Simulation summary

At the DFT-r2SCAN level, S substituting for Rh at the Σ3 (112)[1-10] symmetric tilt grain boundary in CsCl-type RhAl (substituting for Rh 1.4 Å from the boundary plane, one solute atom per 0.87 nm²) (remark: not checked against measurements) shows a segregation energy relative to a substitutional site in bulk RhAl (negative = favorable segregation) of -1.56 eV.